{"formula": "Ti7Si4N13", "sg": "R-3m", "xc": "r2SCAN", "heat of formation [eV/atom]": -1.58}
{"formula": "Cs3KSnO4", "sg": "P2_1/c", "xc": "r2SCAN", "heat of formation [eV/atom]": -1.64}
{"formula": "NaTaW2Si6N12", "sg": "P63/mcm", "xc": "r2SCAN", "heat of formation [eV/atom]": -1.15}
{"formula": "Sc2HfAu6", "sg": "I4/mmm", "xc": "PBEsol", "heat of formation [eV/atom]": -0.79}
{"formula": "Be2AlF7", "sg": "C2", "xc": "r2SCAN", "heat of formation [eV/atom]": -3.63}
{"formula": "LiZr3TaN6", "sg": "Ia-3", "xc": "r2SCAN", "heat of formation [eV/atom]": -1.40}
{"formula": "GeOS", "sg": "I2_12_12_1", "xc": "r²SCANh", "heat of formation [eV/atom]": -1.03}
{"formula": "2H-YCuO2", "xc": "r²SCAN+U", "heat of formation [eV/atom]": -2.67}